Simulation summary

Crystal & Symmetry & Case & Method & Remark & Result \\
\hline
Co3Pt2Ni3 & P-4m2 & +1.6% biaxial strain in the (001) plane, other dimensions held & EAM (force field) & - & energy relative to the unstrained cell 7.480 meV/atom; mean in-plane stress, positive in tension 6.152 GPa \\
Ti2HfCN2 & P3m1 & -4.5% biaxial strain in the (11-20) plane & PET-OMAD-S (machine-learned potential) & - & energy relative to the unstrained cell 75.17 meV/atom; mean in-plane stress, positive in tension -28.42 GPa \\
romarchite (SnO) & - & biaxial ε$_{∥}$ = +3.6%, (001) plane & PBE+D3 & - & energy relative to the unstrained cell 20.74 meV/atom; mean in-plane stress, positive in tension 4.720 GPa \\
orthorhombic AlGaNi$_{8}$Y$_{2}$ & Cmmm & biaxial ε$_{∥}$ = -0.5%, (010) plane & PET-OMat-S (machine-learned potential) & - & energy relative to the unstrained cell 0.586 meV/atom; mean in-plane stress, positive in tension -1.365 GPa \\
wurtzite CdSe & P6$_{3}$mc & uniaxial ε_[0001] = +3%, ε$_{⊥}$ = 0 & MACE-MPA-0 (machine-learned potential) & - & energy relative to the unstrained cell 5.652 meV/atom; uniaxial stress, positive in tension 1.961 GPa \\
orthorhombic VZrHfN$_{3}$ & Imm2 & biaxial ε$_{∥}$ = +2%, (001) plane & SevenNet-l3i5 (machine-learned potential) & - & energy relative to the unstrained cell 10.77 meV/atom; mean in-plane stress, positive in tension 7.670 GPa \\
orthorhombic SnMnCs$_{2}$Te$_{4}$ & Fddd & +2.4% [010] uniaxial strain & MACE-MPA-0 (machine-learned potential) & - & energy relative to the unstrained cell 0.656 meV/atom; uniaxial stress, positive in tension 0.203 GPa \\
AlTaO4 & C2/m & +1.5% biaxial strain in the (001) plane, other dimensions held & GGA-PBE & - & energy relative to the unstrained cell 6.658 meV/atom; mean in-plane stress, positive in tension 6.073 GPa \\
monoclinic SnTi$_{2}$Pb$_{3}$O$_{9}$ & Cm & -3% [001] uniaxial strain & BLYP & - & energy relative to the unstrained cell 3.791 meV/atom; uniaxial stress, positive in tension -2.642 GPa \\
MgZnO2 & P3m1 & -3% uniaxial strain along [0001] & PET-MAD-S 1.6 (machine-learned potential) & - & energy relative to the unstrained cell 2.932 meV/atom; uniaxial stress, positive in tension -2.388 GPa \\
tetragonal NbZrBa$_{2}$O$_{6}$ & P4/mmm & +2% [100] uniaxial strain & MACE-MPA-0 (machine-learned potential) & - & energy relative to the unstrained cell 4.197 meV/atom; uniaxial stress, positive in tension 4.400 GPa \\
α-Fe2O3 & R-3c & +4.5% biaxial strain in the (0001) plane & r²SCAN & doubtful & energy relative to the unstrained cell 46.12 meV/atom \\
HfZr2O6 & C2 & +2.4% uniaxial strain along [100], other dimensions held & GGA-PBEsol & - & energy relative to the unstrained cell 3.467 meV/atom; uniaxial stress, positive in tension 2.141 GPa \\
tetragonal CdMgGe$_{2}$P$_{4}$ & I-4 & +2.4% equibiaxial strain in (001), other strain components zero & PET-OMat-S (machine-learned potential) & - & energy relative to the unstrained cell 11.17 meV/atom; mean in-plane stress, positive in tension 3.100 GPa \\
BaSnF4 & P4/nmm & +3% uniaxial strain along [110] & PBE+D3(BJ) & - & energy relative to the unstrained cell 1.793 meV/atom; uniaxial stress, positive in tension 1.113 GPa \\
rhombohedral Bi$_{2}$Te$_{3}$ & R-3m & biaxial ε$_{∥}$ = -1.5%, (0001) plane & PET-OMAD-S+D3(BJ) (machine-learned potential) & - & energy relative to the unstrained cell 2.144 meV/atom; mean in-plane stress, positive in tension -0.769 GPa \\
monoclinic Mo$_{2}$WN$_{3}$ & C2/m & -2.4% [001] uniaxial strain & SevenNet-0 (machine-learned potential) & - & energy relative to the unstrained cell 12.22 meV/atom; uniaxial stress, positive in tension -15.18 GPa \\
trigonal Al$_{3}$NSb$_{2}$ & P3m1 & biaxial ε$_{∥}$ = -1.2%, (0001) plane & r²SCAN+rVV10 & doubtful: it includes the strain energy of another functional's geometry & energy relative to the unstrained cell 0.084 meV/atom \\
HfTi4C2N3 & R3m & +1% biaxial strain in the (0001) plane & GFN1-xTB (tight binding) & - & energy relative to the unstrained cell 3.028 meV/atom; mean in-plane stress, positive in tension 4.173 GPa \\
GeIn2Te4 & - & sheet, +0.75% biaxial strain in its plane & PET-MAD-S 1.6 (machine-learned potential) & - & energy relative to the unstrained cell 0.942 meV/atom; mean in-plane stress, positive in tension 0.886 N/m \\
tetragonal ordered Sn$_{0.75}$Ge$_{0.25}$O$_{2}$ & I-42m & biaxial ε$_{∥}$ = +2.4%, (001) plane & rigid-ion Morse (force field) & - & energy relative to the unstrained cell 20.24 meV/atom; mean in-plane stress, positive in tension 11.61 GPa \\
monoclinic AlGaO$_{3}$ & Cm & biaxial ε$_{∥}$ = +2%, (100) plane & SevenNet-l3i5 (machine-learned potential) & - & energy relative to the unstrained cell 6.465 meV/atom; mean in-plane stress, positive in tension 4.959 GPa \\
CoMnO3 & R-3 & -1.6% biaxial strain in the (0001) plane & GGA-PBEsol & not the ground state; doubtful & energy relative to the unstrained cell 5.072 meV/atom \\
cubic SnRbCsI$_{6}$ & F-43m & biaxial ε$_{∥}$ = +1.5%, (111) plane & PET-OMat-S (machine-learned potential) & - & energy relative to the unstrained cell 0.891 meV/atom; mean in-plane stress, positive in tension 0.176 GPa \\